Calculated properties

When a slab model of the monoclinic Hf$_{0.5}$Zr$_{0.5}$O$_2$ (111) surface (P21/c, free-standing, 6 cation layers) (alternating Hf and Zr planes, bare surfaces) is calculated with r2SCAN+rVV10 (remark: not checked against measurements; the k-mesh can miss a band edge), the ionization energy averaged over both surfaces is 7.13 eV, the electron affinity averaged over both surfaces is 2.92 eV and the computed E$_{gap}$ (counting any surface states) is 4.2 eV.
When a slab model of the monoclinic ZrO$_2$ (011) surface (P21/c, free-standing, 8 cation layers) (after adsorption of 3 NH$_3$ per 38 Å² on each of the two surfaces) is calculated with r2SCAN+rVV10 (remark: the same calculation in HSE06 missed its lab check; sensitive to the arrangement of H; the k-mesh can miss a band edge), the ionization energy from the bulk VBM averaged over both surfaces is 4.44 eV.